Computed values

Q: What does RPBE give for phosphorus solute at the Σ5 (210)[001] coincidence-site-lattice symmetric tilt boundary in bcc tungsten (one solute atom per 0.90 nm²) (remark: only its sign in r2SCAN was checked against measurements; may depend strongly on the coverage)?
A: The Rice-Wang change in the work of separation per solute atom (negative if embrittling) (solute left where the cleavage finds it) is -0.88 eV.